Computed values

formula; symmetry; method; remark; B/G; longitudinal wave velocity [km s⁻¹]; transverse elastic wave velocity v_t [km s⁻¹]; v_m [km s⁻¹]; Debye temperature [K]; κ_min [W/mK]
Rh5IrAl6; No. 65; r²SCAN; metallic, and in good metals electrons carry most of the heat; 1.93; 6.41; 3.55; 3.95; 497; 1.3
La2Pt8As; Amm2; r²SCAN; metallic, and in good metals electrons carry most of the heat; 2.90; 4.04; 1.96; 2.21; 246; 0.62
BaTa2O6; No. 55; r²SCAN; -; 1.96; 5.40; 2.98; 3.32; 411; 1.1
Pt2Au3; R-3m; r²SCAN; metallic, and in good metals electrons carry most of the heat; 4.89; 3.58; 1.44; 1.63; 190; 0.55
MgGa2Te4; No. 82; r²SCAN+rVV10; -; 1.85; 3.31; 1.86; 2.07; 194; 0.39
Pd5Ge; No. 12; r²SCAN; metallic, and in good metals electrons carry most of the heat; 4.34; 4.46; 1.87; 2.12; 256; 0.75
BaCoSn; P4/nmm; r²SCAN+rVV10; metallic, and in good metals electrons carry most of the heat; 1.77; 3.22; 1.82; 2.03; 199; 0.41
Sr2NiRh3Ga4; No. 115; r²SCAN; metallic, and in good metals electrons carry most of the heat; 3.20; 4.44; 2.08; 2.35; 263; 0.68
PbSe2; No. 140; r²SCAN+rVV10; -; 2.42; 3.33; 1.72; 1.93; 192; 0.42
Mn(SeO4)2; No. 12; r²SCAN+rVV10; -; 1.91; 3.17; 1.76; 1.96; 246; 0.66
Ca2LaPdPt2Sn3; No. 38; r²SCAN; metallic, and in good metals electrons carry most of the heat; 2.23; 4.01; 2.12; 2.37; 249; 0.57
Ti2Rh2SbAs; Pm; r²SCAN; -; 2.64; 5.61; 2.81; 3.16; 359; 0.91
Hf4TaRu5; No. 123; r²SCAN; metallic, and in good metals electrons carry most of the heat; 2.22; 5.00; 2.65; 2.97; 346; 0.88
ZnNiAs2O7; No. 14; r²SCAN+U; -; 2.59; 6.01; 3.03; 3.40; 441; 1.3
Mg4PdPt5; Pmmm; r²SCAN; metallic, and in good metals electrons carry most of the heat; 2.43; 4.32; 2.22; 2.49; 298; 0.79
pyrite-type MnSe2; No. 205; r²SCAN; -; 1.74; 4.30; 2.46; 2.73; 290; 0.65
Sc4GeTe4; No. 12; r²SCAN+rVV10; -; 1.43; 4.33; 2.60; 2.88; 287; 0.60
Mg2Ni3Al9; No. 15; r²SCAN; metallic, and in good metals electrons carry most of the heat; 2.06; 6.92; 3.76; 4.19; 507; 1.3
Ir4CuAl5; No. 123; r²SCAN; metallic, and in good metals electrons carry most of the heat; 1.88; 5.61; 3.13; 3.49; 438; 1.2
VFePt2; No. 59; r²SCAN; metallic, and in good metals electrons carry most of the heat; 2.04; 4.84; 2.64; 2.94; 363; 0.97
SrY2Ag; No. 99; r²SCAN; metallic, and in good metals electrons carry most of the heat; 1.75; 3.61; 2.05; 2.28; 213; 0.42
Na2TeBr6; No. 148; r²SCAN+rVV10; -; 1.81; 2.46; 1.39; 1.54; 147; 0.30
NiRhZnIn; Pmmm; r²SCAN; metallic, and in good metals electrons carry most of the heat; 2.41; 5.07; 2.62; 2.93; 360; 0.98
La4Mg5Co2; No. 10; r²SCAN; metallic, and in good metals electrons carry most of the heat; 3.06; 3.44; 1.64; 1.85; 183; 0.42
Y3Rh9Sn3Si2; No. 189; r²SCAN; metallic, and in good metals electrons carry most of the heat; 2.14; 5.40; 2.90; 3.23; 375; 0.95
Ti5Ga2C3; No. 166; r²SCAN; metallic, and in good metals electrons carry most of the heat; 1.26; 7.93; 4.92; 5.43; 688; 1.8
Hf2AuSb3; No. 115; r²SCAN; metallic, and in good metals electrons carry most of the heat; 2.41; 3.84; 1.99; 2.22; 234; 0.54
CaHf2WO8; Cmmm; r²SCAN; -; 2.21; 6.37; 3.38; 3.78; 483; 1.3
Bi12FeO20; No. 23; r²SCAN+U; -; 2.03; 3.32; 1.81; 2.02; 238; 0.61
Mg2MnRh5B2; No. 127; r²SCAN; metallic, and in good metals electrons carry most of the heat; 2.05; 6.00; 3.26; 3.64; 463; 1.3
Bi3TiTaO9; No. 4; r²SCAN; -; 1.35; 4.17; 2.54; 2.81; 353; 0.92
Cu2BS3; No. 36; r²SCAN; metallic, and in good metals electrons carry most of the heat; 2.88; 5.97; 2.91; 3.27; 393; 1.1